WC-type ZrTe
functional: DFT-r2SCAN
number of 4d electrons per zirconium atom in filled states: 3.3
occupied Zr 4d band center relative to the Fermi level: -2.54 eV
number of 5s electrons per tellurium atom in filled states: 1.6
occupied Te 5s band center relative to the Fermi level: -12.70 eV
number of 5p electrons per tellurium atom in filled states: 4.3
occupied Te 5p band center relative to the Fermi level: -4.46 eV

monoclinic In5Ga2Sn5 in C2/m
functional: DFT-r2SCAN
closest Ga–Sn contact distance: 2.93 Å
closest In–Ga contact distance: 3.06 Å
closest In–Sn contact distance: 3.13 Å

CaZrO3 in R-3c
functional: DFT-r2SCAN
Zr NQCC (absolute value): 13.4 MHz
highest nuclear quadrupole resonance frequency of zirconium: 4.03 MHz
Vzz(O): 1.77 ×10²¹ V/m²
EFG asymmetry parameter η at the O site: 0.27
O NQCC (absolute value): 1.10 MHz
highest nuclear quadrupole resonance frequency of oxygen: 0.324 MHz

triclinic Li2PbPuBr8 in P-1
functional: r2SCAN+rVV10
absolute value of the spin moment μS at the Pu site (SOC included): 3.82 μB
total spin moment (SOC included): 3.87 μB per formula unit